Simulation summary

DFT (r2SCAN) predicts that an interstitially incorporated O2 molecule in underdense amorphous InGaZnO4 (density 5.24 g cm⁻³) (site: beside a void, form at q = 0: triplet O2, metal bonds: none on either O) (remark: a learned potential made the glass; not checked against measurements, and a related check on crystals missed; one site in one model; includes a lasting rearrangement of the glass) has an Ec − ε(-2/0) of 0.53 eV, an Ec − ε(-1/0) of 0.32 eV and an Ec − ε(-2/-1) of 0.74 eV.